When ZnAl₃₁As₃₁Po in R3m, no. 160 is calculated with DFT (PBEsol), the V/N is 23.1 Å³/atom.
When Sr12Ca4BiAs3Te10 in R3m is calculated with r2SCAN+rVV10, the V/N is 35.4 Å³/atom.